First-principles data

* LuCoC2 in Amm2, +1.5% shear strain between [001] and [010]: DFT-r2SCAN mean NN distance 1.800 Å, shortest bond length from C to its first coordination sphere 1.376 Å, longest C bond length in the first coordination shell 1.376 Å
* KAg3HfSe4 in P-43m: PBEsol+SOC (remark: without LO-TO splitting) highest optical phonon frequency at Γ 256 cm^-1
* CaYAu2Zn2 in C2/m: DFT-PBEsol D(E) averaged from about 0.4 eV below to about 0.4 eV above EF 0.615 states/eV per atom, highest phonon frequency at q = 0 for the cell used in the calculation 195.1 cm^-1
* Cs2POF5 in I4mm: SevenNet-l3i5 (machine-learned potential) enthalpy of formation -2.68 eV atom⁻¹
* KMgCuS2 in P2/c, at 1.5 GPa: DFT-HSE06 (remark: without LO-TO splitting) highest optical phonon frequency at Γ 417 cm^-1
* Mg5S4Se in I4/mmm: DFT-HSE06 enthalpy of formation -1.54 eV atom⁻¹
* SrAg2P in I-4m2: PET-OMat-S (machine-learned potential) (remark: without LO-TO splitting) highest optical phonon frequency at Γ 285 cm^-1
* MgZnSSe in Pmm2: DFT-PBEsol (remark: without LO-TO splitting) highest optical phonon frequency at Γ 343 cm^-1
* Hg3Zn3S5Se in P3m1: DFT-r2SCAN enthalpy of formation -0.56 eV atom⁻¹
* HfAlS in P4/nmm, on the lattice of HfGaS: DFT-PBEsol ρ0λ along c 55.26 10⁻¹⁶ Ω m²
* MgTa2O6 in C2/m: MS0 (remark: doubtful: it includes the strain energy of another functional's geometry) enthalpy of formation -2.94 eV atom⁻¹
* BaPtBiO6 in P312, +0.5% uniaxial strain along [11-20]: DFT-r2SCAN mean transverse strain ε_trans -0.203 %